1. YScAl2O6 [P-3m1], on the lattice of YLuAl2O6: DFT (PBEsol) mean electron effective mass 0.40 electron masses
2. WSe3 [P4/ncc], -1.5% biaxial strain in the (001) plane, other dimensions held: r2SCAN+D3(BJ) mean electron effective mass 0.31 electron masses
3. Al5PAs4 [I-4m2]: LAK (remark: doubtful) mean electron effective mass 0.37 electron masses
4. HfGeSi4N8 [I-4], uniaxial strain ε = +1% along [001]: GFN1-xTB (tight binding) mean electron effective mass 1.16 electron masses
5. cubic Cs3Sb [Fm-3m], -2.4% uniaxial strain along [110]: DFT (PBEsol) mean electron effective mass 0.20 electron masses
6. Zn4S3O [Cm], +2.4% (010) biaxial strain: DFT (PBEsol) mean electron effective mass 0.14 electron masses
7. Ca5As3H [P63/mcm], (0001) plane strained biaxially by +2%, remaining dimensions unchanged: DFT (PBEsol) (remark: doubtful) mean electron effective mass 0.93 electron masses
8. zinc-blende cadmium telluride: DFT (PBEsol) mean electron effective mass 0.06 electron masses [experiment: electron mass 0.096 m_e (zincblende, 298 K)]
9. Li2CuAl3O6 [C2/m]: DFT (PBE) mean electron effective mass 0.53 electron masses
10. La2ScAlO6 [P4/mmm], under 4 GPa pressure: r2SCAN meta-GGA mean electron effective mass 0.59 electron masses
11. Al4Se3S [P3m1]: r2SCAN+D3(BJ) mean electron effective mass 0.49 electron masses
12. Ag2TaNbO6 [R-3]: DFT-LDA mean electron effective mass 0.42 electron masses